## antipolar orthorhombic (Pbca) HfO₂ co-doped with 6.25 cat.% Al and 6.25 cat.% Nb, epitaxially strained to the (001) plane of the polar phase at 0% biaxial strain, in its own lowest-energy orientation, single Hf₂₈Al₂Nb₂O₆₄ SQS
r²SCAN+rVV10 results
Bader charge of Al (average): 2.60 e
Bader charge of Hf (average): 2.73 e
Bader charge of Nb (average): 2.88 e
Bader charge of O (average): -1.37 e

## wurtzite-structure AlN containing 8.33 at.% indium and 8.33 at.% gadolinium relative to total cations, zero stress, one Al₄₀In₄Gd₄N₄₈ special quasirandom structure (SQS)
r²SCAN+rVV10 results
Bader charge of Al (average): 2.49 e
Bader charge of In (average): 1.54 e
Bader charge of Gd (average): 1.85 e
Bader charge of N (average): -2.36 e

## Ga-La codoped zincblende AlN with 8.33% and 8.33% of the cations replaced, respectively, zero stress, one Al₄₀Ga₄La₄N₄₈ special quasirandom structure (SQS)
r²SCAN+rVV10 results
Bader charge of Al (average): 2.48 e
Bader charge of La (average): 1.79 e
Bader charge of Ga (average): 1.60 e
Bader charge of N (average): -2.35 e

## zinc blende AlN with P on 8.33% of the anion sites, relaxed lattice, Al₄₈P₄N₄₄ simulation cell
r²SCAN+rVV10 results
Bader charge of Al (average): 2.48 e
Bader charge of N (average): -2.49 e
Bader charge of P (average): -2.33 e

## NaCl-type AlN with 12.5% Zn and 4.17% W substitution on the cation sublattice, zero stress, one Al₄₀Zn₆W₂N₄₈ special quasirandom structure (SQS)
r²SCAN+rVV10 results
Bader charge of Al (average): 2.54 e
Bader charge of Zn (average): 1.22 e
Bader charge of W (average): 2.66 e
Bader charge of N (average): -2.38 e

## rock salt Al0.75Sc0.25N with P on 2.08% of the anion sites, zero stress, one Al₃₆Sc₁₂PN₄₇ special quasirandom structure (SQS)
r²SCAN+rVV10 results
Bader charge of Al (average): 2.52 e
Bader charge of Sc (average): 1.89 e
Bader charge of N (average): -2.37 e
Bader charge of P (average): -2.34 e

## Zn-Si codoped zincblende Al₀.₆₇Sc₀.₃₃N with 8.33% and 8.33% of the cations replaced, respectively, zero stress, one Al₂₄Sc₁₆Si₄Zn₄N₄₈ special quasirandom structure (SQS)
r²SCAN+rVV10 results
Bader charge of Al (average): 2.48 e
Bader charge of Sc (average): 1.86 e
Bader charge of Zn (average): 1.05 e
Bader charge of Si (average): 3.12 e
Bader charge of N (average): -2.21 e

## layered hexagonal (held flat) AlN with Mg on 12.5% of the cation sites and W on 4.17% of the cation sites, stress-free, one quasi-random Al40Mg6W2N48 cell
r²SCAN+rVV10 results
Bader charge of Al (average): 2.52 e
Bader charge of Mg (average): 1.71 e
Bader charge of W (average): 2.55 e
Bader charge of N (average): -2.42 e

## Zn-Hf codoped zincblende Al₀.₇₅Sc₀.₂₅N with 4.17% and 4.17% of the cations replaced, respectively, zero stress, one Al₃₂Sc₁₂Hf₂Zn₂N₄₈ special quasirandom structure (SQS)
r²SCAN+rVV10 results
Bader charge of Al (average): 2.48 e
Bader charge of Sc (average): 1.86 e
Bader charge of Zn (average): 1.05 e
Bader charge of Hf (average): 2.30 e
Bader charge of N (average): -2.26 e